Computed values

We ran r2SCAN on mercury substituting for gold in cesium gold hydride (Cs₄AuH₃) in #47 (sublattice concentration 1/4) and found that its a-axis lattice constant is 4.547 Å, its cell parameter along the b axis is 6.791 Å, its c-axis lattice parameter is 9.700 Å, its mean distance between the dopant and its 6 nearest neighbours is 3.634 Å and its volume change per atom is 0.152 %.

When a (112̄0) slab of cobalt palladium silicide (CoPdSi₄) in #166 (7.7 Å slab) is calculated with r2SCAN, the mean nearest-neighbour distance is 2.335 Å, the separation of the film's two opposite outermost atomic planes is 6.064 Å and the minimum nearest-neighbour distance is 2.273 Å.

When nitrogen substituting for oxygen (site 2 of 3) in sodium neptunium oxide (Na₃NpO₄) in #69 (sublattice concentration 1/16) is calculated with PBEsol, the net magnetic moment of the simulation cell (spin only) is 7 μB and the maximum spin magnetic moment on a single atom is 1.624 μB.

When C substituting for N (next to 3 Ga and 3 In) in Sc3In2GaN6 in P-3m1 (1 in 18) is calculated with r2SCAN, the a-axis lattice constant is 3.198 Å, the c-axis lattice parameter is 15.64 Å, the mean distance between the dopant and its 6 nearest neighbours is 2.263 Å and the volume change per atom is 0.708 %.